Calculated properties

Formula	Space group	System	expt.	Functional	Remark	Result
hexagonal Al1 Ga1 In2 O6	P-6m2	neutral point defect $\mathrm{v_{O}}$ (next to 3 Al), 30 atoms/cell	-	HSE06@PBE	-	computed maximum gap around the Fermi energy 1.877 eV; computed energy gap between occupied and unoccupied states 0.646 eV
rhombohedral Al2 O3	R-3	point defect $\mathrm{Ce_{Al}}$ (site 2 of 3), substitution level 1/16	undoped Al2 O3 (α, R-3c): band gap 8.8 eV (300 K)	PBEsol	-	computed maximum gap around the Fermi energy 4.821 eV; computed energy gap between occupied and unoccupied states 0.000 eV
tetragonal Al1 Cu2 Ga1 Se4	I-4	point defect $\mathrm{Bi_{Se}}$, substitution level 1/16	-	PBE	-	computed energy gap between occupied and unoccupied states 0.000 eV
ScAu2In	-	(110) film, about 7 Å thick, with Pd for the outermost Au	-	PBEsol	-	work function φ 4.1 eV
zinc blende InP (110) surface	F-43m	film 12.5 angstroms in thickness	ionisation energy 5.68 eV (single crystal, (110) face, photoelectric threshold)	HSE06@PBE	-	IP 5.6 eV
monoclinic Al1 O3 Sc1	C2/m	-	-	SevenNet-l3i5+D3(BJ) (machine-learned potential)	-	E$_{f}$ -3.3 eV atom⁻¹
trigonal As1 In3 P2	P3m1	point defect $\mathrm{Cd_{In}}$ (next to 3 As and 1 P), substitution level 1/12	-	PBE	doubtful	c 10.48 angstrom
anatase TiO$_{2}$ (110) surface	I4$_{1}$/amd	film 6.7 angstroms in thickness	TiO2 (anatase, I41/amd): electron affinity 4.1 eV (conduction band minimum relative to vacuum)	r2SCAN	-	electron affinity (EA) 4.2 eV
MgCu2-type ZrZn$_{2}$	-	point defect $\mathrm{Y_{Zr}}$, substitution level 1/8	-	r2SCAN	-	a 7.383 angstrom; average distance from the impurity site to the 16 nearest atoms 3.130 angstrom; per-atom volume change ΔV/V$_{0}$ 1.519 %
monoclinic Ge1 Mo1 Si1	C2/m	-	-	MACE-MPA-0 (machine-learned potential)	-	E$_{f}$ -0.3 eV atom⁻¹
rhombohedral Al1 C1 Si1 Ta1 (11-20) surface	R3m	film 6.1 angstroms in thickness	-	PBE	-	surface energy per unit area 1.8 J m-2
NbSn2	Fddd	(010) surface, 9.9 Å film	-	r2SCAN+rVV10	doubtful: it includes the strain energy of another functional's geometry	surface energy per unit area 1.4 J m-2
orthorhombic C1 Si10 Sn1	C222	-	-	PET-OMAD-S (machine-learned potential)	-	average volume per atom 19 Å³ per atom
orthorhombic Ag1 Cu3 O2 (110) surface	Cmce	film 4.4 angstroms in thickness	-	PBEsol+U+D3	doubtful: the cells may differ in a second way, such as a distortion that only some of them made, so their differences needn't come from the stated change	computed energy gap 0.9 eV
Ga2 Se3	-	(010) surface slab, roughly 12 Å in thickness, outermost Se sites occupied by S	-	WC	-	electron affinity (EA) 4.0 eV
cubic NbC (001) surface	-	film 4.5 angstroms in thickness	-	PBE	-	density of states within about 0.2 eV of the Fermi energy 0.347 states/eV per atom